DFT results

[LAK on r²SCAN geometries] Mg-substituted InP (F-43m, 3.12% Mg occupancy on the In site, 6.1×10²⁰ cm⁻³), non-SOC calculation, ordered array of charge-neutral dopants, undoped r2SCAN+rVV10 cell parameters (remark: not checked against measurements): number of free holes per dopant = 1
[LAK on r²SCAN+rVV10 geometries] As-doped 2H-WS2 (P63/mmc) with 2.08% of S sites substituted (7.7×10²⁰ cm⁻³), layered bulk crystal, periodic neutral dopants, pristine r2SCAN+rVV10 cell, no SOC (remark: not checked against measurements): number of free holes per dopant = 1
[TASK on r²SCAN+rVV10 geometries] As-doped 2H-MoS2 (P63/mmc) with 2.08% of S sites substituted (7.7×10²⁰ cm⁻³), layered bulk crystal, periodic neutral dopants, pristine r2SCAN+rVV10 cell, no SOC (remark: not checked against measurements): number of free holes per dopant = 1
[LAK on r²SCAN geometries] 4H-SiC (P63mc) with Al on 1.56% of the Si sites (7.6×10²⁰ cm⁻³), periodic array of neutral dopants, site beside 4 C (hexagonal), at the undoped r2SCAN lattice, site symmetry 3m, no spin-orbit coupling (remark: not checked against measurements; another form is close in energy, and other methods may prefer it): number of free holes per dopant = 1
[TASK on r²SCAN+rVV10 geometries] 2H-WS2 (P63/mmc) with Ta on 2% of the W sites (3.7×10²⁰ cm⁻³), bulk layered crystal, periodic array of neutral dopants, at the undoped r2SCAN+rVV10 lattice, no spin-orbit coupling (remark: not checked against measurements): number of free holes per dopant = 1
[TASK on r²SCAN geometries] C-substituted InAs (F-43m, 3.7% C occupancy on the As site, 6.6×10²⁰ cm⁻³), non-SOC calculation, ordered array of charge-neutral dopants, undoped r2SCAN+rVV10 cell parameters (remark: not checked against measurements): number of free holes per dopant = 1
[TASK on r²SCAN geometries] Al-substituted SiGe (F-43m, 0.926% Al occupancy on the Si site, 2.2×10²⁰ cm⁻³), ordered alloy phase, periodic dopants in the neutral charge state, undoped r2SCAN lattice vectors, spin-orbit effects omitted (remark: not checked against measurements): number of free holes per dopant = 1
[LAK on r²SCAN geometries] InP (F-43m) with Si on 6.25% of the P sites (1.2×10²¹ cm⁻³), periodic array of neutral dopants, at the undoped r2SCAN+rVV10 lattice, no spin-orbit coupling (remark: not checked against measurements): number of free holes per dopant = 1
[HSE06 on r²SCAN geometries] B-substituted SiGe (F-43m, 3.7% B occupancy on the Si site, 8.7×10²⁰ cm⁻³), ordered alloy phase, periodic dopants in the neutral charge state, undoped r2SCAN lattice vectors, spin-orbit effects omitted (remark: not checked against measurements): number of free holes per dopant = 1, theoretical band gap of the undoped host = 1.100 eV
[LAK on r²SCAN geometries] diamond-structure Si (Fd-3m) in which Ga replaces 0.463% of the atoms (N_Ga = 2.3×10²⁰ cm⁻³), periodic charge-neutral doping, pristine r2SCAN lattice constants, SOC not included (remark: not checked against measurements): number of free holes per dopant = 1
[r2SCAN] 3C-SiC (F-43m) with Al on 0.926% of the Si sites (4.5×10²⁰ cm⁻³), periodic array of neutral dopants, at the undoped r2SCAN lattice, no spin-orbit coupling (remark: not checked against measurements): number of free holes per dopant = 1
[LAK on r²SCAN geometries] Cd-substituted InAs (F-43m, 3.7% Cd occupancy on the In site, 6.6×10²⁰ cm⁻³), non-SOC calculation, ordered array of charge-neutral dopants, undoped r2SCAN+rVV10 cell parameters (remark: not checked against measurements): number of free holes per dopant = 1